Computed values

Calculations on a (101) slab of K2SCl4Br2 in I4/m, tetragonal (t_film = 17.0 Å) with MS1 yield a theoretical energy band gap of 2.2 eV. With optB86b-vdW, we obtain for a neutral Ac-on-Sc antisite in AcScO3 in Imma (30-atom cell, from the pure elements) (remark: doubtful: it includes the strain energy of another functional's geometry) a formation energy E_f of 4.4 eV. Calculations on a (11-20) slab of CoRu2Mo in P-6m2, hexagonal (t_film = 6.7 Å) with r2SCAN yield an E_vac − E_F of 4.2 eV. With MS-PBEl, we obtain for a neutral Se vacancy (site 3 of 5) in Nb2W2S3Se5 in Pm (24-atom cell) a mean density of states in a window of roughly ±0.4 eV centred on E_F of 0.411 states/eV per atom. With MACE-MPA-0 (machine-learned potential), we obtain for Ni3CoLa4O10 in P-1, triclinic a transverse wave speed c_T in a polycrystalline solid of 2.259 km s⁻¹ and an elastic-constant Debye temperature T_D of 318.8 K. Calculations on tungsten-site molybdenum (MoW) in Al5W in P6322, hexagonal (substitution level 1/6) with TPSS yield a mean density of states in a window of roughly ±0.4 eV centred on E_F of 0.195 states/eV per atom. Calculations on a (010) slab of MgCa2O3 in Immm, orthorhombic (t_film = 11.6 Å) with HSE06 yield a theoretical energy band gap of 4.2 eV. Calculations on CeNi9Si2 in I41/amd with r2SCAN yield a mean density of states in a window of roughly ±0.4 eV centred on E_F of 1.101 states/eV per atom. With PBEsol, we obtain for a (100) slab of Zn2MgS2Te in Imm2, orthorhombic (t_film = 8.0 Å) a theoretical minimum direct energy gap of 1.770 eV. Calculations on NiPtRhW in I-4m2, tetragonal with vdW-DF (remark: doubtful: it includes the strain energy of another functional's geometry) yield an E_f of -0.2 eV atom⁻¹. With HISS, we obtain for a (11-20) slab of ZnCd2MgS4 in R3m, rhombohedral (t_film = 4.0 Å) a theoretical energy band gap of 3.7 eV. With PBEsol, we obtain for In2AgYb in Cmcm, orthorhombic an atomic volume of 23 Å3/atom.